| Compound | Space group | Case | Method | Remark | Isotropic hyperfine constant a(²⁵Mg) [MHz] | ²⁵Mg axial hyperfine parameter b (A∥ = a + 2b) [MHz] |
|---|---|---|---|---|---|---|
| β-silicon nitride | #176 | Mg-on-Si substitution paired with a B-on-Si substitution, charge 0, spin 1/2, about C1 symmetry, nucleus: Mg with 4 N at 1.90 to 2.06 Å, part of the defect, 2.06 Å from the atom with the most spin | HSE06 | the isotropic part lacks core polarization | 2.15 | -0.60 |